First-principles data

When TiO2 in the anatase structure ((100) film at -3% biaxial strain, space group Imma, the ideal anatase cell's axes) is calculated with DFT (LDA) (remark: not checked against measurements; its symmetry isn't settled), the unit-cell dimension a is 3.831 Å, the lattice parameter b is 3.630 Å, the cell length c is 9.177 Å and the unit-cell volume per formula unit (V/Z) is 31.90 Å^3. When the conversion of Ga(OH)2(OGa(OH)2(H2O))(H2O) into GaCl(OH)2(H2O) and Ga(OH)3(H2O) by reaction with HCl in water (non-ionized species at 1 mol·L⁻¹ in pure water, solvent not modeled explicitly) is calculated with PBE0-D3(BJ)/SMD//B3LYP-D4 (remark: checked against only a few measurements), the ΔG at 25 °C is -25.4 kJ/mol. We ran RPBE//rev-vdW-DF2 on the elementary step Al(CH3CH(CH2)CH3)2* + TiBr4* → Al(CH3CH(CH2)CH3)2Br* + TiBr3* on γ-TiAl(110) with Al termination (remark: this method puts whole depositions too far uphill; may include the slab's own magnetism) and found that its energy change of the surface reaction, each species adsorbed on its own is 0.11 eV. We ran DD-r2SCAN on Y(Zr) in tetragonal ZrSiO4 (I41/amd) (lowest-energy structure taken separately for each charge) (remark: the supercell may bias an open shell's anisotropy; not checked against measurements) and found that its lowest principal value of the force dipole tensor at defect charge q = 0 (positive when it dilates the crystal) is 11.9 eV, its P_2 (q = 0), elastic dipole tensor eigenvalue with P_1 ≤ P_2 ≤ P_3 (positive for expansion) is 13.9 eV and its maximum eigenvalue of the elastic dipole tensor P_ij for q = 0 (positive = expansive) is 17.6 eV.